Calculated properties

bare (10-10) facet of hexagonal wurtzite ZnO, Br atom (bonded to 2 Zn of the surface) of reacted HBr (split into Br (on Zn) and H (on O)), coverage 0.75 per nm² by PBEsol ΔSCF on r2SCAN+rVV10 geometries (remark: not checked against measurements; other products may be lower) → Br 3d5/2 binding energy shift relative to Br bonded to H in gas-phase HBr -3.17 eV
a-SiO2 terminated by OSi(CH3)3 (2.1 nm⁻²) and OH (2.1 nm⁻²), Br atom (bonded to Hf; Br-Hf 2.50 Å; one of 2 alike) of intact adsorbed HfBr4, coverage 0.69 per nm² by r2SCAN ΔSCF on r2SCAN+rVV10 geometries (remark: not checked against measurements; one small patch, and a learned potential made the glass; the surface is metastable, as it has a lower form) → Br 3d5/2 binding energy shift relative to Br bonded to Hf in gas-phase HfBr4 -2.42 eV, ΔBE_initial(Br 3d5/2) vs. Br bonded to Hf in HfBr4(g) -1.62 eV, final-state contribution to the Br 3d5/2 core-level shift relative to Br bonded to Hf in gas-phase HfBr4 -0.80 eV